Calculated properties

crystal  symmetry  case  functional  remark  result
triclinic K3Cd3OCl8  #1  pair in the middle configuration  r²SCAN  -  net spin moment of the cell 2 μB; largest spin moment on one atom 0.743 μB
monoclinic Sr2UCu2S5  #12  neutral vacancy on the Cu sublattice, supercell of 30 atoms  PBEsol+SOC  doubtful: the moment doesn't fit the electron count, so bands are partly filled on this k-mesh  net spin moment of the cell 3.889 μB; largest spin moment on one atom 1.373 μB; largest orbital moment on one atom, in size 1.710 μB